1. Ti2Ru3In in P4/mmm, #123: HISS+SOC density of electronic states g(E) within roughly 0.2 eV on either side of the Fermi level 0.328 states/eV per atom
2. PtAg2Cu3 in P-6m2, #187: HSE06 density of electronic states g(E) within roughly 0.2 eV on either side of the Fermi level 0.271 states/eV per atom, GH 45.37 GPa, Hill Young's modulus EH 121.8 GPa, single-crystal elastic constant C11 218.0 GPa, single-crystal elastic constant C12 102.9 GPa, single-crystal elastic constant C13 78.44 GPa
3. Sc2HfInC in P4/mmm, #123: r²SCAN+rVV10 density of electronic states g(E) within roughly 0.2 eV on either side of the Fermi level 0.391 states/eV per atom
4. Nb2AlC in R3m, #160: r2SCAN density of electronic states g(E) within roughly 0.2 eV on either side of the Fermi level 0.365 states/eV per atom, average vF 5.220 10⁵ m/s
5. NiZnGa in P4_2/mmc, #131: HSE06 density of electronic states g(E) within roughly 0.2 eV on either side of the Fermi level 0.270 states/eV per atom
6. L12 Pt3In in Pm-3m, +3.6% uniaxial strain along [001], other dimensions held: PBEsol density of electronic states g(E) within roughly 0.2 eV on either side of the Fermi level 0.795 states/eV per atom, average vF 3.725 10⁵ m/s, E(ε) − E(0) 18.68 meV per atom, longitudinal stress in uniaxial tension (+) or compression (−) 9.793 GPa
7. Zr3NbC2N2 in P-6m2, #187: PBEsol density of electronic states g(E) within roughly 0.2 eV on either side of the Fermi level 0.365 states/eV per atom, GH 160.4 GPa, Hill Young's modulus EH 400.4 GPa, single-crystal elastic constant C11 494.6 GPa, single-crystal elastic constant C12 152.9 GPa, single-crystal elastic constant C13 138.8 GPa
8. Mg2ScPd3 in P4/mmm, #123, uniaxial strain ∥ [110]: +3%: LDA density of electronic states g(E) within roughly 0.2 eV on either side of the Fermi level 0.432 states/eV per atom